## C2Ge2Si3Sn (Pmm2, orthorhombic), (001) biaxial strain, ε = +1%
rev-vdW-DF2 results
average DOS within approximately ±0.2 eV of the Fermi level: 0.219 states/eV per atom

## SSe3SnTi (P3m1, trigonal)
PBE+D3(BJ) results
average DOS within approximately ±0.2 eV of the Fermi level: 0.162 states/eV per atom